DFT (PBEsol) run on TiTa2Si2 (space group P4/mbm), Sb substituting for Si, 1 in 12 finished: substitution energy E_sub = 2.67 eV
SevenNet-0 (machine-learned potential) run on stannite-type Cu2HgGeS4, Cd_Cu, 1 out of 8 finished: substitution energy E_sub = -0.28 eV
DFT (PBEsol) run on tetragonal SrZn11 (space group I41/amd, no. 141), Ag_Zn (site 3 of 3), 1 out of 22 finished: substitution energy E_sub = -0.01 eV
hybrid DFT (HSE06) run on rhombohedral Nb2Fe3Co (space group R-3m, no. 166), Pd_Co, 1 out of 4 (remark: doubtful: it includes the strain energy of another functional's geometry) finished: substitution energy E_sub = 0.06 eV
rMS-RPBEl run on NbW6Mo (space group Cmmm), Hf substituting for W (site 2 of 3), 1 in 24 (remark: doubtful: it includes the strain energy of another functional's geometry) finished: substitution energy E_sub = 0.05 eV
rev-vdW-DF2 run on tetragonal tribarium silicate (space group I4/mcm, no. 140), Re_Si, 1 out of 4 (remark: doubtful: it includes the strain energy of another functional's geometry) finished: substitution energy E_sub = 6.91 eV
r²SCAN+SOC run on trigonal Ni2In3 (space group P-3m1, no. 164), Ta_In (6-fold site), 1 out of 18 (remark: doubtful) finished: substitution energy E_sub = 0.84 eV
BEEF-vdW run on ilmenite cadmium metastannate, Sc_Sn, 1 out of 8 (remark: doubtful: it includes the strain energy of another functional's geometry) finished: substitution energy E_sub = -2.66 eV
DFT (PBEsol) run on MgMoIr2 (space group P4/mmm), Fe substituting for Mo, 1 in 8 finished: substitution energy E_sub = 0.73 eV
hybrid DFT (HSE06) run on monoclinic Sc5Al3 (space group C2/m, no. 12), Ga_Al (next to 12 Sc), 1 out of 12 finished: substitution energy E_sub = -0.30 eV
SevenNet-l3i5+D3(BJ) (machine-learned potential) run on Rb2PdHg2Cl8 (space group C2/m), F substituting for Cl (1-fold site), 1 in 16 finished: substitution energy E_sub = -0.98 eV
r²SCAN+SOC run on monoclinic AgZn2GaSe4 (space group Pm, no. 6), Br_Se (next to 1 Ga and 3 Zn), 1 out of 16 (remark: doubtful: it includes the strain energy of another functional's geometry) finished: substitution energy E_sub = 0.97 eV
OFR2 run on monoclinic molybdenum diarsenide (space group C2/m, no. 12), Al_Mo, 1 out of 12 (remark: doubtful: it includes the strain energy of another functional's geometry) finished: substitution energy E_sub = 1.38 eV
DFT (r2SCAN) run on tetragonal Mn3Co4Si (space group I4/mmm, no. 139), Ge_Si, 1 out of 4 finished: substitution energy E_sub = 0.86 eV
DFT (PBEsol) run on tetragonal Pd12CuSn3 (space group P4/mmm, no. 123), Ge_Sn (site 1 of 2), 1 out of 6 finished: substitution energy E_sub = 0.47 eV
hybrid DFT (HSE06) run on trigonal molybdenum mononitride (space group P31c, no. 159), Cu_Mo (site 1 of 2), 1 out of 16 finished: substitution energy E_sub = 2.62 eV
hybrid DFT (HSE06) run on Pt3Al (space group P4/mbm), Rh substituting for Pt (site 3 of 3), 1 in 24 finished: substitution energy E_sub = 0.22 eV
DFT (PBEsol) run on nickel(II) orthosilicate spinel, Li_Ni, 1 out of 8 finished: substitution energy E_sub = -2.76 eV
hybrid DFT (HSE06) run on Zn2SiO4-V (space group Imma), Pb substituting for Zn (site 3 of 3), 1 in 8 finished: substitution energy E_sub = 3.05 eV
DFT (r2SCAN) run on orthorhombic Sr2MgRh4As3 (space group C222, no. 21), Sn_As (4-fold site), 1 out of 9 finished: substitution energy E_sub = 0.16 eV
GAM run on tetragonal ScZn2Ga2 (space group I4/mmm, no. 139), Si_Ga, 1 out of 10 (remark: doubtful: it includes the strain energy of another functional's geometry) finished: substitution energy E_sub = 0.11 eV
r²SCAN+rVV10 run on Fe6Co3Pt4Ni3 (space group Cmmm), Cr substituting for Fe (next to 2 Co, 4 Fe, 2 Ni and 4 Pt), 1 in 12 (remark: doubtful: it includes the strain energy of another functional's geometry) finished: substitution energy E_sub = 0.75 eV
hybrid DFT (HSE06) run on rhombohedral In5Al2N3As4 (space group R3m, no. 160), Zn_In (site 5 of 5), 1 out of 15 finished: substitution energy E_sub = -0.22 eV
BEEF-vdW run on Y4HfN5 (space group I4/m), P substituting for N (next to 2 Hf and 4 Y), 1 in 15 finished: substitution energy E_sub = 2.01 eV